Simulation summary

Within RS-DDH, a neutral niobium vacancy defect in monoclinic KAl2NbO6 in C2/c (simulation box of 40 atoms) is found to have a total magnetization of the cell of 5 Bohr magnetons and a maximum local spin moment of 0.914 Bohr magnetons. Selenium on the gallium site in orthorhombic lanthanum gallate (substituted fraction x = 1/8) was studied in HSE06 hybrid DFT, where its calculated largest eigenvalue gap in the neighborhood of the Fermi level equals 1.845 eV, its calculated E_LUMO − E_HOMO equals 1.845 eV, its total magnetization of the cell equals 1 Bohr magnetons and its maximum local spin moment equals 0.344 Bohr magnetons. In the lab, undoped LaGaO3 (orthorhombic perovskite, Pnma) shows a band gap of 4.4 eV.